hydroxylated wurtzite ZnO(0001), with 5.6 bridging OH per nm², surface O atom (bonded to H and 2 Zn; donating an H bond to O; 0.2 Å above the adsorbate-free surface's top heavy atom; one of 2 alike) beside the adsorbed product of the step O-InMe(dmp)* + H2O → O-In(OH)(dmp)* + CH4 (earlier: InMe2(dmp) binds at O-H and loses Me as CH4; dmp = 3-dimethylaminopropyl), coverage 0.92 per nm² by PBEsol ΔSCF on r2SCAN+rVV10 geometries (remark: its lab check passed, but had no case like this; the slab has an unscreened polarization field; the slab's own field lowers the top's lines by roughly 0.2 eV against the substrate's; the product may have lower forms) => BE(O 1s) relative to E_vac of the surface prior to adsorption (single-line experimental calibration) 534.11 eV, O 1s binding energy shift relative to the substrate peak 0.58 eV
chlorinated α-Al2O3(0001), with 5.1 terminal Cl and 5.1 bridging OH per nm², surface O atom (bonded to 3 Al, and to Zn of the adsorbate; 2.7 Å below the adsorbate-free surface's top heavy atom; one of 2 alike) beside the adsorbed product of the step O-H* + ZnEt2 → O-ZnEt* + C2H6, coverage 0.73 per nm² by r2SCAN ΔSCF on r2SCAN+rVV10 geometries (remark: its lab check passed, but had no case like this; the product may have lower forms) => BE(O 1s) relative to E_vac of the surface prior to adsorption (single-line experimental calibration) 538.08 eV, O 1s binding energy shift relative to the substrate peak -0.04 eV, ΔBE_initial(O 1s) vs. substrate peak 0.22 eV, final-state contribution to the O 1s core-level shift relative to the substrate peak -0.26 eV